DFT results

rhombohedral ordered In0.6Al0.4P0.8Sb0.2 (space group R3m) by DFT (PBEsol) (remark: without LO-TO splitting) -> top optical phonon 425 cm⁻¹